Q: What does r²SCAN give for B3K2Na3 in I4/mmm, No. 139?
A: The average volume per atom is 34 Å³ per atom.

Q: What does r²SCAN give for GaO4Pt in I4_1md, No. 109?
A: The formation energy is -1.1 eV per atom.

Task: estimate the r2SCAN+rVV10 result for F6S2Sb in C2, No. 5.
Answer: formation energy -1.9 eV per atom

Q: What does r²SCAN give for O6Ru2Ti in I4/mmm, No. 139?
A: The D_calc is 6.93 g cm⁻³, the energy above the convex hull of competing phases is 216 meV per atom and the energy of cohesion is 5.50 eV per atom.

Q: What does r2SCAN+rVV10 give for Mn3CoSb5 in Cmc21?
A: The average volume per atom is 21 Å³ per atom.

Task: estimate the r2SCAN+rVV10 result for Cu2Se5Ta2 in P2_1, No. 4.
Answer: formation energy -0.7 eV per atom

Q: What does r²SCAN give for Ni5Mn4Al6Ge3O24 in C2/m?
A: The D_calc is 5.05 g cm⁻³, the energy above the convex hull of competing phases is 17 meV per atom and the energy of cohesion is 5.52 eV per atom.

Task: estimate the r2SCAN+rVV10 result for an AsTe(100) slab in P2_1/c, No. 14.
Answer: surface energy γ 0.2 J/m2

Q: What does r²SCAN give for Ba2MoN2 in P4/nmm, No. 129?
A: The net magnetic moment μ is 0.0 Bohr magnetons per atom.

Q: What does r²SCAN give for Hf2NSc in P2/m, No. 10?
A: The formation energy is -1.1 eV per atom.

Q: What does r²SCAN give for CdCo3S4 in P-43m, No. 215?
A: The average volume per atom is 20 Å³ per atom.

Q: What does r²SCAN give for C2Fe2TiZn in P6_3/mmc, No. 194?
A: The maximum atomic magnetic moment μ_max is 1.33 μB, the μ_0M_s is 0.00 T, the magnitude of the spin polarisation P at the Fermi energy is 0.00 % and the E(lowest non-FM order) − E(FM) is -33 meV per magnetic atom.

As measured, Cu3S4Sb (I-42m) has a density of 4.687 g/cm³ (famatinite, 298 K, mineral, pycnometric).
Q: What does r²SCAN give for famatinite Cu3S4Sb?
A: The D_calc is 4.72 g cm⁻³, the energy above the convex hull of competing phases is 15 meV per atom and the energy of cohesion is 3.57 eV per atom.

Q: What does r²SCAN give for O4RuSb in I4_1md, No. 109?
A: The average volume per atom is 11 Å³ per atom.

Task: estimate the r2SCAN+rVV10 result for Ir10B3Sb3 in P-1 (no spin).
Answer: average volume per atom 15 Å³ per atom

Q: What does r²SCAN give for O5Y3 in P6_3/mcm, No. 193?
A: The formation energy is -3.4 eV per atom.

Q: What does r2SCAN+rVV10 give for Cs5InTe4 in P-42m?
A: The D_calc is 3.56 g cm⁻³, the energy above the convex hull of competing phases is 198 meV per atom and the energy of cohesion is 2.62 eV per atom.

Task: estimate the r²SCAN result for CoSiSm in P4/nmm, No. 129 (remark: 4f moments left out).
Answer: maximum atomic magnetic moment μ_max 0.90 μB, μ_0M_s 0.00 T, magnitude of the spin polarisation P at the Fermi energy 0.00 % and E(lowest non-FM order) − E(FM) -13 meV per magnetic atom

Task: estimate the r²SCAN result for CaSO4 in P213.
Answer: energy above the convex hull of competing phases 125 meV per atom

Q: What does r²SCAN give for AcMnN2 in C2, No. 5?
A: The modulus of rigidity is 64 GPa and the Young's modulus of elasticity is 164 GPa.

Task: estimate the r2SCAN+U fit to orders result for Mn5O8 in R-3, No. 148 (transition: Curie).
Answer: TC^MFA (total-energy mapping) 412 K, Weiss constant from a fit to ordered spin states 382 K, spin-wave bandwidth (total-energy mapping method) 106 meV and spin stiffness D (fit to magnetic orderings) 81 meV Å²

Task: estimate the r²SCAN result for MgMoN2 in P-6m2, No. 187.
Answer: net magnetic moment μ 0.0 Bohr magnetons per atom

Q: What does HSE give for Ag12Au3CuS2Te6 in R32, No. 155?
A: The calculated electronic band gap is 0.8 eV.

Task: estimate the the RPA on the volume (on r2SCAN's orbitals) result for Ba2NiO6Th in Fm-3m, No. 225.
Answer: V0 (RPA) 14.51 Å³ per atom